- LuScO4 [Cm]: SevenNet-0 (machine-learned potential) (remark: without LO-TO splitting) highest optical phonon frequency at Γ 695 cm-1
- La3YTe4F4 [P2/m]: PET-MAD-S 1.6 (machine-learned potential) compression modulus 56 GPa